Relaxed structures from a DFT study of TaAl3 (I4/mmm); D022 structure, in shear on (110) along [1-11]

They can include metastable forms, forms that only their symmetry keeps from distorting, and reference structures, such as a clean host or a free molecule. Many lattices were held, and may come from another functional.

The crystal (TaAl3), relaxed in r2SCAN with its shear strain held at 1.4% and its other strains free:
{"group": "P-1", "cell": {"a": 3.815, "b": 3.851, "c": 5.015, "alpha": 67.82, "beta": 68.03, "gamma": 89.99}, "sites": [["Al", "1e", 0.5, 0.5, 0], ["Al", "2i", 0.2498, 0.7504, 0.4999], ["Ta", "1a", 0, 0, 0]]}

The crystal (TaAl3), relaxed in r2SCAN with its shear strain held at 3.5% and its other strains free:
{"group": "P-1", "cell": {"a": 3.789, "b": 3.879, "c": 4.981, "alpha": 68.09, "beta": 68.58, "gamma": 89.96}, "sites": [["Al", "1e", 0.5, 0.5, 0], ["Al", "2i", 0.2495, 0.751, 0.4996], ["Ta", "1a", 0, 0, 0]]}

The crystal (TaAl3), relaxed in r2SCAN with its shear strain held at 7% and its other strains free:
{"group": "P-1", "cell": {"a": 3.747, "b": 3.929, "c": 4.929, "alpha": 68.59, "beta": 69.43, "gamma": 89.83}, "sites": [["Al", "1e", 0.5, 0.5, 0], ["Al", "2i", 0.2491, 0.7523, 0.4991], ["Ta", "1a", 0, 0, 0]]}

The crystal (TaAl3), relaxed in r2SCAN with its shear strain held at 10.5% and its other strains free:
{"group": "P-1", "cell": {"a": 3.707, "b": 3.982, "c": 4.883, "alpha": 69.14, "beta": 70.19, "gamma": 89.61}, "sites": [["Al", "1e", 0.5, 0.5, 0], ["Al", "2i", 0.249, 0.7536, 0.4985], ["Ta", "1a", 0, 0, 0]]}

The crystal (TaAl3), relaxed in r2SCAN with its shear strain held at 14% and its other strains free:
{"group": "P-1", "cell": {"a": 3.664, "b": 4.044, "c": 4.846, "alpha": 69.72, "beta": 70.81, "gamma": 89.36}, "sites": [["Al", "1e", 0.5, 0.5, 0], ["Al", "2i", 0.2491, 0.755, 0.4978], ["Ta", "1a", 0, 0, 0]]}

The crystal (TaAl3), relaxed in r2SCAN with its shear strain held at 17.5% and its other strains free:
{"group": "P-1", "cell": {"a": 3.616, "b": 4.112, "c": 4.819, "alpha": 70.33, "beta": 71.35, "gamma": 89.06}, "sites": [["Al", "1e", 0.5, 0.5, 0], ["Al", "2i", 0.2496, 0.7565, 0.4971], ["Ta", "1a", 0, 0, 0]]}

The crystal (TaAl3), relaxed in r2SCAN with its shear strain held at 24.5% and its other strains free:
{"group": "P-1", "cell": {"a": 3.504, "b": 4.251, "c": 4.797, "alpha": 71.72, "beta": 72.46, "gamma": 88.24}, "sites": [["Al", "1e", 0.5, 0.5, 0], ["Al", "2i", 0.2501, 0.7583, 0.4974], ["Ta", "1a", 0, 0, 0]]}

The crystal (TaAl3), relaxed in r2SCAN with its shear strain held at 21% and its other strains free:
{"group": "P-1", "cell": {"a": 3.565, "b": 4.18, "c": 4.8, "alpha": 71.0, "beta": 71.89, "gamma": 88.69}, "sites": [["Al", "1e", 0.5, 0.5, 0], ["Al", "2i", 0.2498, 0.7577, 0.497], ["Ta", "1a", 0, 0, 0]]}

The crystal (TaAl3), relaxed in PBEsol with its shear strain held at 1.4% and its other strains free:
{"group": "P-1", "cell": {"a": 3.812, "b": 3.849, "c": 5.018, "alpha": 67.84, "beta": 68.05, "gamma": 89.99}, "sites": [["Al", "1e", 0.5, 0.5, 0], ["Al", "2i", 0.2497, 0.7504, 0.4999], ["Ta", "1a", 0, 0, 0]]}

The crystal (TaAl3), relaxed in PBEsol with its shear strain held at 3.5% and its other strains free:
{"group": "P-1", "cell": {"a": 3.787, "b": 3.877, "c": 4.983, "alpha": 68.12, "beta": 68.6, "gamma": 89.96}, "sites": [["Al", "1e", 0.5, 0.5, 0], ["Al", "2i", 0.2495, 0.7511, 0.4995], ["Ta", "1a", 0, 0, 0]]}

The crystal (TaAl3), relaxed in PBEsol with its shear strain held at 7% and its other strains free:
{"group": "P-1", "cell": {"a": 3.745, "b": 3.926, "c": 4.932, "alpha": 68.63, "beta": 69.45, "gamma": 89.83}, "sites": [["Al", "1e", 0.5, 0.5, 0], ["Al", "2i", 0.2492, 0.7524, 0.4989], ["Ta", "1a", 0, 0, 0]]}

The crystal (TaAl3), relaxed in PBEsol with its shear strain held at 10.5% and its other strains free:
{"group": "P-1", "cell": {"a": 3.704, "b": 3.981, "c": 4.887, "alpha": 69.19, "beta": 70.18, "gamma": 89.63}, "sites": [["Al", "1e", 0.5, 0.5, 0], ["Al", "2i", 0.2491, 0.7537, 0.4983], ["Ta", "1a", 0, 0, 0]]}

The crystal (TaAl3), relaxed in PBEsol with its shear strain held at 14% and its other strains free:
{"group": "P-1", "cell": {"a": 3.659, "b": 4.043, "c": 4.851, "alpha": 69.8, "beta": 70.78, "gamma": 89.37}, "sites": [["Al", "1e", 0.5, 0.5, 0], ["Al", "2i", 0.2493, 0.7551, 0.4977], ["Ta", "1a", 0, 0, 0]]}

The crystal (TaAl3), relaxed in PBEsol with its shear strain held at 17.5% and its other strains free:
{"group": "P-1", "cell": {"a": 3.61, "b": 4.113, "c": 4.825, "alpha": 70.44, "beta": 71.29, "gamma": 89.1}, "sites": [["Al", "1e", 0.5, 0.5, 0], ["Al", "2i", 0.2499, 0.7567, 0.497], ["Ta", "1a", 0, 0, 0]]}

The crystal (TaAl3), relaxed in PBEsol with its shear strain held at 24.5% and its other strains free:
{"group": "P-1", "cell": {"a": 3.48, "b": 4.264, "c": 4.816, "alpha": 71.8, "beta": 72.29, "gamma": 88.38}, "sites": [["Al", "1e", 0.5, 0.5, 0], ["Al", "2i", 0.2503, 0.7584, 0.4973], ["Ta", "1a", 0, 0, 0]]}

The crystal (TaAl3), relaxed in PBEsol with its shear strain held at 22.75% and its other strains free:
{"group": "P-1", "cell": {"a": 3.525, "b": 4.218, "c": 4.807, "alpha": 71.49, "beta": 72.1, "gamma": 88.56}, "sites": [["Al", "1e", 0.5, 0.5, 0], ["Al", "2i", 0.2504, 0.7585, 0.4968], ["Ta", "1a", 0, 0, 0]]}

The crystal (TaAl3), relaxed in PBEsol with its shear strain held at 21% and its other strains free:
{"group": "P-1", "cell": {"a": 3.555, "b": 4.183, "c": 4.81, "alpha": 71.13, "beta": 71.82, "gamma": 88.75}, "sites": [["Al", "1e", 0.5, 0.5, 0], ["Al", "2i", 0.2501, 0.7579, 0.4968], ["Ta", "1a", 0, 0, 0]]}

The crystal (TaAl3), relaxed in RPBE with its shear strain held at 1.4% and its other strains free:
{"group": "P-1", "cell": {"a": 3.864, "b": 3.9, "c": 5.081, "alpha": 67.83, "beta": 68.04, "gamma": 89.99}, "sites": [["Al", "1e", 0.5, 0.5, 0], ["Al", "2i", 0.2497, 0.7504, 0.4999], ["Ta", "1a", 0, 0, 0]]}

The crystal (TaAl3), relaxed in RPBE with its shear strain held at 3.5% and its other strains free:
{"group": "P-1", "cell": {"a": 3.838, "b": 3.927, "c": 5.047, "alpha": 68.13, "beta": 68.59, "gamma": 89.95}, "sites": [["Al", "1e", 0.5, 0.5, 0], ["Al", "2i", 0.2494, 0.7511, 0.4996], ["Ta", "1a", 0, 0, 0]]}

The crystal (TaAl3), relaxed in RPBE with its shear strain held at 7% and its other strains free:
{"group": "P-1", "cell": {"a": 3.798, "b": 3.977, "c": 4.993, "alpha": 68.65, "beta": 69.43, "gamma": 89.82}, "sites": [["Al", "1e", 0.5, 0.5, 0], ["Al", "2i", 0.2489, 0.7524, 0.4991], ["Ta", "1a", 0, 0, 0]]}

The crystal (TaAl3), relaxed in RPBE with its shear strain held at 10.5% and its other strains free:
{"group": "P-1", "cell": {"a": 3.756, "b": 4.032, "c": 4.948, "alpha": 69.22, "beta": 70.15, "gamma": 89.61}, "sites": [["Al", "1e", 0.5, 0.5, 0], ["Al", "2i", 0.2488, 0.7538, 0.4986], ["Ta", "1a", 0, 0, 0]]}

The crystal (TaAl3), relaxed in RPBE with its shear strain held at 14% and its other strains free:
{"group": "P-1", "cell": {"a": 3.712, "b": 4.095, "c": 4.912, "alpha": 69.85, "beta": 70.73, "gamma": 89.35}, "sites": [["Al", "1e", 0.5, 0.5, 0], ["Al", "2i", 0.249, 0.7553, 0.498], ["Ta", "1a", 0, 0, 0]]}

The crystal (TaAl3), relaxed in RPBE with its shear strain held at 17.5% and its other strains free:
{"group": "P-1", "cell": {"a": 3.664, "b": 4.164, "c": 4.885, "alpha": 70.5, "beta": 71.24, "gamma": 89.05}, "sites": [["Al", "1e", 0.5, 0.5, 0], ["Al", "2i", 0.2495, 0.7569, 0.4974], ["Ta", "1a", 0, 0, 0]]}

The crystal (TaAl3), relaxed in RPBE with its shear strain held at 24.5% and its other strains free:
{"group": "P-1", "cell": {"a": 3.548, "b": 4.308, "c": 4.867, "alpha": 71.93, "beta": 72.29, "gamma": 88.22}, "sites": [["Al", "1e", 0.5, 0.5, 0], ["Al", "2i", 0.2501, 0.759, 0.4976], ["Ta", "1a", 0, 0, 0]]}

The crystal (TaAl3), relaxed in RPBE with its shear strain held at 21% and its other strains free:
{"group": "P-1", "cell": {"a": 3.612, "b": 4.233, "c": 4.868, "alpha": 71.21, "beta": 71.77, "gamma": 88.67}, "sites": [["Al", "1e", 0.5, 0.5, 0], ["Al", "2i", 0.2496, 0.7581, 0.4973], ["Ta", "1a", 0, 0, 0]]}
